DFT results

When the (Ga_Al–La_Al) defect complex in alpha-aluminium oxide (space group #167) (charge -1, spin 1/2, about C1 symmetry, nucleus: O with 3 Al at 1.79 to 1.91 Å and 1 Ga at 2.00 Å, 2.0 Å from the atom with the most spin) is calculated with r2SCAN on HSE06 geometries (remark: this charge is never the stable one), the quadrupolar coupling constant χ of oxygen-17 is 1.66 MHz and the spin density integrated over the atom's Voronoi cell is 0.099 electrons.
When the (Ca_Ga–F_O) defect complex in β-gallia (space group #12) (charge +1, spin 1/2, on the O site with 3 Ga at a mean 1.91 Å and the Ga site with 6 O at a mean 2.00 Å, about C1 symmetry, nucleus: O with 3 Ga at 1.84 to 1.97 Å, 2.79 Å from the atom with the most spin) is calculated with r2SCAN on HSE06 geometries, the quadrupolar coupling constant χ of oxygen-17 is 3.39 MHz and the spin density integrated over the atom's Voronoi cell is 0.102 electrons.
When the (B_Mg–Ti_Mg) defect complex in periclase (magnesia) (charge -1, spin 1, about Cs symmetry, nucleus: O with 5 Mg at 1.98 to 2.06 Å, 4.7 Å from the atom with the most spin) is calculated with r2SCAN on HSE06 geometries, the quadrupolar coupling constant χ of oxygen-17 is 1.46 MHz and the spin density integrated over the atom's Voronoi cell is 0.009 electrons.
When C on O's site next to Si on Hf's site in HfO2 (space group Pca21) (charge -1, spin 1/2, on the O site with 4 Hf at a mean 2.18 Å, about C1 symmetry, nucleus: O with 4 Hf at 2.11 to 2.29 Å, 2.75 Å from the atom with the most spin) is calculated with HSE06 hybrid DFT (remark: this charge is never the stable one; the electron may be partly the host's own; the sign means little, as η is near 1), the quadrupolar coupling constant χ of oxygen-17 is -1.01 MHz and the quadrupolar asymmetry parameter ηQ is 0.92.
We ran DD-PBE0 on HSE06 geometries on Tc_Ti in rutile (titania) (charge -2, spin 3/2, about Cs symmetry, nucleus: O with 3 Ti at 1.87 to 2.03 Å, 4.58 Å from the atom with the most spin) (remark: this charge is never the stable one; the sign means little, as η is near 1) and found that its quadrupolar coupling constant χ of oxygen-17 is 1.11 MHz.
When Zn_Sn in rutile stannic oxide (space group #136) (charge +1, spin 3/2, about Cs symmetry, nucleus: O with 2 Sn at 2.18 to 2.19 Å and 1 Zn at 2.28 Å, 2.88 Å from the atom with the most spin) is calculated with r2SCAN on HSE06 geometries (remark: a lower, rearranged state exists), the quadrupolar coupling constant χ of oxygen-17 is -11.4 MHz and the spin density integrated over the atom's Voronoi cell is 0.815 electrons.
When Ge on Si's site next to interstitial Li in α-quartz SiO2 (space group P3221) (charge 0, spin 1/2, about C1 symmetry, nucleus: O with 2 Si at 1.61 Å, 3.35 Å from the atom with the most spin) is calculated with r2SCAN on HSE06 geometries (remark: this charge is never the stable one), the quadrupolar coupling constant χ of oxygen-17 is -5.24 MHz and the spin density integrated over the atom's Voronoi cell is 0.031 electrons.
We ran r2SCAN on HSE06 geometries on the (F_O–F_O) defect complex in α-quartz germanium oxide (space group #152) (charge +1, spin 1/2, about C1 symmetry, nucleus: O with 2 Ge at 1.75 Å, 1.75 Å from the atom with the most spin) (remark: this charge is never the stable one) and found that its quadrupolar coupling constant χ of oxygen-17 is -7.17 MHz and its spin density integrated over the atom's Voronoi cell is 0.080 electrons.
We ran r2SCAN on HSE06 geometries on the (Ga_Hf–Ta_Hf) defect complex in hafnium zirconate (space group #7) (polar orthorhombic phase, Hf and Zr in alternate (001) planes, charge -1, spin 1/2, about C1 symmetry, nucleus: O with 1 Ga at 2.06 Å, 2 Zr at 2.16 to 2.29 Å and 1 Ta at 2.25 Å, 2.25 Å from the atom with the most spin) and found that its quadrupolar coupling constant χ of oxygen-17 is -2.10 MHz and its spin density integrated over the atom's Voronoi cell is 0.036 electrons.
When the (Ge_Zr–V_O) defect complex in monoclinic zirconium oxide (charge -1, spin 1/2, on the O site with 3 Zr at a mean 2.09 Å, about C1 symmetry, nucleus: O with 3 Zr at 2.07 to 2.13 Å, 2.69 Å from the atom with the most spin) is calculated with r2SCAN on HSE06 geometries, the quadrupolar coupling constant χ of oxygen-17 is 0.83 MHz and the spin density integrated over the atom's Voronoi cell is 0.031 electrons.
We ran r2SCAN on HSE06 geometries on Sb_La in hexagonal lanthanum(III) oxide (charge +1, spin 1/2, about C3v symmetry, nucleus: O with 4 La at 2.35 to 2.48 Å, 3.99 Å from the atom with the most spin) (remark: this charge is never the stable one) and found that its quadrupolar coupling constant χ of oxygen-17 is -0.52 MHz and its spin density integrated over the atom's Voronoi cell is 0.012 electrons.